First-principles data

Formula	Case	Functional	Remark	C_Q (e²qQ/h) of ⁶⁷Zn [MHz]	Asymmetry parameter η of the electric field gradient tensor
amorphous form of InGaZnO4	Zn atom (bonded to 4 O; 1.63 Å from the defect) at an O vacancy (charge +2; the missing O was bonded to 2 Ga and 1 Zn; nearest metals Zn at 1.6 Å, Ga at 2.3 Å, Ga at 2.3 Å, Ga at 2.6 Å and Ga at 3.2 Å)	r2SCAN meta-GGA	such values missed their lab check; a learned potential made the glass	-29.8	0.33